*IrF2 + *H → *IrF + *HF on Ir(211)
functional: rev-vdW-DF2
Ir-F separation at the saddle point for the dissociating bond: 2.09 Å
F···H distance in the TS geometry (bond making): 1.40 Å
ν‡ (magnitude of the imaginary frequency, fixed slab): 578 cm-1
transition-state net Bader charge of the adsorbate: -0.21 e
change in forward activation energy on including zero-point energy: -0.06 eV